Computed values

bare, unpassivated (-111) surface of the monoclinic polymorph of ZrO2, O atom (bonded to H and O; donating an H bond to O) of intact adsorbed H2O2, coverage 0.75 per nm² by r2SCAN ΔSCF on r2SCAN+rVV10 geometries (remark: its lab check passed, but had no case like this; at best metastable, as a reacted form is lower; less sure, as electrons probably drifted into a level that the hole pulls down) => O 1s binding energy (referenced to the vacuum level of the adsorbate-free surface, calibrated to one measured line) 538.13 eV, ΔBE(O 1s) vs. the substrate peak 2.98 eV, core-hole screening contribution to the O 1s BE shift relative to the substrate signal 1.34 eV
hydroxylated hexagonal La2O3(0001), with 10.0 OH per nm², O atom (in C2H3O2; bonded to C, and to 2 La of the surface; accepting an H bond from O) of the adsorbed product of the step OH* + AcOH → OAc* + H2O, coverage 0.83 per nm² by HSE06 ΔSCF on r2SCAN+rVV10 geometries (remark: its lab check passed, but had no case like this; one of several forms of this termination; the surface is metastable, as it has a lower form; the product may have lower forms; a little less sure, as it converged slowly) => O 1s binding energy (referenced to the vacuum level of the adsorbate-free surface, calibrated to one measured line) 535.60 eV
(111) facet of In2O3 in the bixbyite structure, hydroxylated to 3.4 bridging OH per nm², surface O atom (bonded to 3 In, and to Zn of the adsorbate; 0.4 Å below the adsorbate-free surface's top heavy atom) beside the adsorbed product of the step O-ZnEt* + H2O → O-Zn(OH)* + C2H6 (earlier: ZnEt2 binds at O-H and loses Et as C2H6), coverage 0.56 per nm² by HSE06 ΔSCF on r2SCAN+rVV10 geometries (remark: its lab check passed, but had no case like this; the product may have lower forms) => O 1s binding energy (referenced to the vacuum level of the adsorbate-free surface, calibrated to one measured line) 534.11 eV, ΔBE(O 1s) vs. the substrate peak 0.28 eV
amorphous HfO2 with 6.7 F per nm², O atom (bonded to O and 2 Hf of the surface) of adsorbed atomic O, coverage 0.84 per nm² by r2SCAN ΔSCF on r2SCAN+rVV10 geometries (remark: its lab check passed, but had no case like this; one small patch, and a learned potential made the glass; the surface is metastable, as it has a lower form; a bond of the surface opens; less sure, as electrons probably drifted into a level that the hole pulls down) => O 1s binding energy (referenced to the vacuum level of the adsorbate-free surface, calibrated to one measured line) 537.73 eV, ΔBE(O 1s) vs. the substrate peak 2.10 eV, core-hole screening contribution to the O 1s BE shift relative to the substrate signal 0.33 eV
AlN(0001) with 75% OH and 25% H2O on the top-layer Al sites, O atom (in C2H3O2; bonded to C, and to Al of the surface) of reacted acetic acid (split into C2H3O2 (on Al) and H (on O)), coverage 1.00 per nm² by PBEsol ΔSCF on r2SCAN+rVV10 geometries (remark: its lab check passed, but had no case like this; the slab has an unscreened polarization field; the surface is metastable, as it has a lower form; the slab's own field lowers the top's lines by roughly 0.55 eV against the substrate's; other products may be lower) => O 1s binding energy (referenced to the vacuum level of the adsorbate-free surface, calibrated to one measured line) 537.29 eV
α-cristobalite SiO2(101) slab carrying 4.9 OCH3 per nm² of surface, surface O atom (bonded to 2 Si, and to Hf of the adsorbate; 2.2 Å below the adsorbate-free surface's top heavy atom) beside intact adsorbed HfCl4, coverage 0.61 per nm² by HSE06 ΔSCF on r2SCAN+rVV10 geometries (remark: its lab check passed, but had no case like this) => O 1s binding energy (referenced to the vacuum level of the adsorbate-free surface, calibrated to one measured line) 537.66 eV, ΔBE(O 1s) vs. the substrate peak 0.86 eV
α-Al2O3 (0001) (hydroxylated, bridging OH: 15.3 nm⁻²), O atom (in CH3AlClO3; bonded to 2 O) of the adsorbed product of the step O-AlMeCl* + O3 → O-AlCl(CH2-OOOH)* (earlier: AlMe2Cl monomer binds at O-H and loses Me as CH4), coverage 0.73 per nm² by PBEsol ΔSCF on r2SCAN+rVV10 geometries (remark: its lab check passed, but had no case like this; the product may have lower forms; less sure, as electrons probably drifted into a level that the hole pulls down) => O 1s binding energy (referenced to the vacuum level of the adsorbate-free surface, calibrated to one measured line) 538.95 eV, ΔBE(O 1s) vs. the substrate peak 4.61 eV
hydroxyl-terminated wurtzite ZnO(0001) with bridging OH at a surface density of 5.6 nm⁻², surface O atom (bonded to 2 H and Zn; donating 2 H bonds to O; 0.6 Å above the adsorbate-free surface's top heavy atom) beside reacted iPrOH (split into C3H7O (on Zn) and H (on O)), coverage 0.92 per nm² by r2SCAN ΔSCF on r2SCAN+rVV10 geometries (remark: the slab has an unscreened polarization field; the slab's own field lowers the top's lines by roughly 0.2 eV against the substrate's; other products may be lower) => O 1s binding energy (referenced to the vacuum level of the adsorbate-free surface, calibrated to one measured line) 535.50 eV, ΔBE(O 1s) vs. the substrate peak 2.22 eV, O 1s XPS shift due to initial-state effects, measured from the substrate's own peak 0.60 eV
hydroxylated anatase TiO2(001) surface (4.7 terminal OH/nm²), surface O atom (bonded to H and Ti, and to Ti of the adsorbate; donating an H bond to O; 0.3 Å below the adsorbate-free surface's top heavy atom) beside the adsorbed product of the step O-TiF3* + H2O → O-TiF2(OH)* + HF (earlier: TiF4 binds at O-H and loses F as HF), coverage 0.78 per nm² by HSE06 ΔSCF on r2SCAN+rVV10 geometries (remark: its lab check passed, but had no case like this; the real surface's full reconstruction is left out; the product may have lower forms) => O 1s binding energy (referenced to the vacuum level of the adsorbate-free surface, calibrated to one measured line) 536.69 eV, ΔBE(O 1s) vs. the substrate peak 0.93 eV